Computed values

When Ga₃ScC₃ (P6₃/mmc) is calculated with hybrid DFT (HSE06), the calculated minimum direct band gap is 2.473 eV and the orientationally averaged effective hole mass (harmonic average) is 0.365 m0.